Simulation summary

interstitial O in loosely packed, low-density amorphous InGaZnO4 (5.53 g/cm³), at a site where it rests at charge 0 as a peroxide ion, with O bonded to Zn at 2.09 Å, In at 2.12 Å, and O bonded to Zn at 2.14 Å, In at 2.15 Å; HSE06 (relaxed in HSE06) (remark: a learned potential made the glass; not checked against measurements, and a related check on crystals missed; the RPA puts such levels lower in energy; one site in one model); transition level below conduction band (0/-2) 1.46 eV